First-principles data

## V_O + NH complex near the a-HfO2/a-InGaZn4O7 interface, 0.6 angstroms inside the InGaZn4O7 (amorphous) from interface 1
TASK results
remark: one site in one model; a metastable level in HSE06; the glass itself may hold the carrier; the passivant doesn't stay bonded at the defect; includes a wider rearrangement of the stack; an unsure charge correction; its depth differs with its charge; the same calculation in HSE06 missed its lab check
defect level (+6/+5) above E_V of a-InGaZn4O7: 1.57 eV